Simulation summary

[r²SCAN+rVV10] Mo2VReTe8 (Imm2), under biaxial strain of -2% in the (010) plane: atomic volume = 24.8 Å³ per atom